DFT results

| crystal | symmetry | case | theory | remark | result |
|---|---|---|---|---|---|
| amorphous InGaZnO_x (In/Ga/Zn molar ratio 1/3/6) | - | O atom (bonded to 1 In, 1 Ga and 2 Zn; 3.54 Å from the defect) at an O vacancy holding one H (charge -1; as H on metal; the missing O was bonded to 1 In, 1 Ga and 2 Zn; nearest metals Zn at 1.5 Å, Ga at 1.7 Å, Zn at 2.0 Å, In at 2.6 Å and Ga at 3.5 Å) | DFT (r2SCAN) | such values missed their lab check; a learned potential made the glass; metals trap two of the electrons, and in HSE06 such forms are almost never as stable as charge +1 | ¹⁷O quadrupole coupling constant (C_Q) 2.97 MHz; EFG tensor asymmetry 0.73 |
| Ti2AlN | P63/mmc | MAX-phase structure, in tension along [2-1-10], other stresses relaxed | DFT (PBEsol) | - | true tensile stress at 1% strain 2.87 GPa; true tensile stress at 2.5% strain 6.80 GPa; true tensile stress at 5% strain 12.2 GPa; true tensile stress at 7.5% strain 16.7 GPa; true tensile stress at 10% strain 20.7 GPa; true tensile stress at 12.5% strain 24.2 GPa |
| h-BN | - | Mg$_\text{B}$–B$_\text{N}$ complex, at the measured lattice, charge 0, spin 1/2, about C1 symmetry, nucleus: N with 3 B at 1.45 to 1.47 Å, 2.52 Å from the atom with the most spin | hybrid DFT (HSE06) | - | ¹⁴N HFC principal value A$_{ii}$ (lowest in magnitude) -0.99 MHz; ¹⁴N principal hyperfine coupling constant (middle by magnitude) -1.25 MHz; A(¹⁴N) principal value (largest in magnitude) 2.21 MHz; core-polarization correction to the ¹⁴N Fermi-contact hyperfine coupling -0.93 MHz |
| monoclinic HfO$_{2}$ | - | Ti$_\text{Hf}$–C$_\text{O}$ complex, charge -1, spin 1/2, on the O site with 4 Hf at a mean 2.20 Å, about C1 symmetry, nucleus: Hf with 6 O at 2.03 to 2.26 Å and 1 C at 2.34 Å, 2.34 Å from the atom with the most spin | DD-PBE0 on HSE06 geometries | hardly checked against measurements for such a metal; this charge is never the stable one; the isotropic part lacks core polarization | A$_{iso}$(¹⁷⁷Hf) 102 MHz; ¹⁷⁷Hf anisotropic hyperfine parameter b (A∥ = a + 2b) 13.8 MHz |